Calculated properties

Q: What does DFT (PBE) give for a (11-20) film of ZrB2 (about 9 Å thick, with Ti for the outermost Zr)?
A: The density of states within about 0.2 eV of the Fermi level is 0.470 states/eV per atom.

Q: What does PBE+D3(BJ) give for ReSTe in P63mc?
A: The density of states within about 0.2 eV of the Fermi level is 0.775 states/eV per atom.

Task: estimate the r2SCAN meta-GGA result for the (010) surface plane of orthorhombic CoNiGeSi in No. 26 (17.8 Å film).
Answer: density of states within about 0.2 eV of the Fermi level 0.347 states/eV per atom

Q: What does r2SCAN meta-GGA give for the (100) surface plane of tetragonal Pt-Pb compound PtPb4 in No. 125 (13.4 Å film)?
A: The density of states within about 0.2 eV of the Fermi level is 0.501 states/eV per atom.

Q: What does r2SCAN meta-GGA give for the (0001) surface of C40 TaSi2 in P6422 (8.8 Å film)?
A: The density of states within about 0.2 eV of the Fermi level is 0.699 states/eV per atom.

Q: What does r2SCAN meta-GGA give for monoclinic iron molybdenum silicide FeMoSi2 in No. 4?
A: The density of states within about 0.2 eV of the Fermi level is 0.550 states/eV per atom, the spin polarisation near the Fermi level is -35.14 % and the largest spin moment on one atom is 1.828 μB.

Q: What does DFT (PBE) give for the (010) surface plane of orthorhombic Au-Ga compound AuGa in No. 62 (3.7 Å film) (remark: doubtful)?
A: The density of states within about 0.2 eV of the Fermi level is 0.344 states/eV per atom.

Q: What does revPBE give for the (010) surface plane of orthorhombic titanium monosilicide (TiSi) in No. 65 (6.3 Å film)?
A: The density of states within about 0.2 eV of the Fermi level is 0.748 states/eV per atom.